First-principles data

At the EAM (force field) level, MgCu2Au (I-4m2) shows a minimum optical phonon frequency ω_min at the Γ point (imaginary modes negative) of 87.78 cm⁻¹.

At the r2SCAN level, ordered In0.5Al0.5As (P3m1) (-2% isotropic strain within the (11-20) plane) shows a minimum optical phonon frequency ω_min at the Γ point (imaginary modes negative) of 53.14 cm⁻¹.